Simulation summary

With B2GP-PLYP-D3(BJ)//ωB97X-D3(BJ), we obtain for bond scission in a free Cr(C2H4)(CO)5 molecule to form Cr(CO)5 and C2H4 (remark: not checked against measurements) a bond dissociation energy at 0 K of 1.37 eV.
With CCSD(T)//ωB97X-D3(BJ), we obtain for the gas-phase dissociation AlMe2(OtBu) → AlMe2 + OtBu (remark: not checked against measurements) a bond dissociation energy at 0 K of 5.19 eV.
With ωB97M-V//ωB97X-D3(BJ), we obtain for the gas-phase dissociation As(NH2)(NHtBu)2 → As(NHtBu)2 + NH2 (remark: not checked against measurements) a bond dissociation energy at 0 K of 2.97 eV.
Calculations on the gas-phase dissociation BCl2(iPr-amd) → BCl(iPr-amd) + Cl (iPr-amd: N,N'-diisopropylacetamidinato) with B2GP-PLYP-D3(BJ)//ωB97X-D3(BJ) (remark: not checked against measurements) yield a bond dissociation energy at 0 K of 4.45 eV.
Calculations on the gas-phase dissociation VH(OEt)3 → V(OEt)3 + H with B2GP-PLYP-D3(BJ)//ωB97X-D3(BJ) (remark: not checked against measurements) yield a bond dissociation energy at 0 K of 2.29 eV.
With PBE0-D3(BJ)//ωB97X-D3(BJ), we obtain for the gas-phase dissociation ScCp2(SiH3) → ScCp2 + SiH3 (remark: not checked against measurements) a bond dissociation energy at 0 K of 2.42 eV.
Calculations on the gas-phase dissociation VHEt3 → VEt3 + H with CCSD(T)//ωB97X-D3(BJ) (remark: not checked against measurements; some of this molecule's thresholds have a large triples correction) yield a bond dissociation energy at 0 K of 2.26 eV.
With r²SCAN-D4//ωB97X-D3(BJ), we obtain for the gas-phase dissociation ScCl2(OSiMe3) → ScCl(OSiMe3) + Cl (remark: not checked against measurements) a bond dissociation energy at 0 K of 5.30 eV.